Computed values

TiTaNiAu (110) surface (P4mm), 4.5 Å thick film / r2SCAN+rVV10 / work function: 4.4 eV
PbRu2O6 (P-31m), (10-11) surface, 13.4 Å film / PBEsol / work function: 5.6 eV
CeRuAsO (100) surface (P4/nmm), 6.1 Å thick film / PBEsol / work function: 3.7 eV
VAl5 (10-10) surface (P6_322), 4.2 Å thick film / PBEsol / work function: 4.2 eV
Ca4Al2N, (110) film, thickness t ≈ 8 Å (ordered-cell indices), Ba substitution at the outermost Ca sites / PBEsol / work function: 2.3 eV
Mg2CuAl (110) surface (P4mm), 4.2 Å thick film / PBEsol / work function: 3.9 eV
Nb4AlC2As (11-20) surface (P-6m2), 4.8 Å thick film / r2SCAN+D3(BJ) / work function: 3.9 eV
TiNi2Al5 (100) surface (I4/mmm), 3.9 Å thick film / HSE06 / work function: 4.4 eV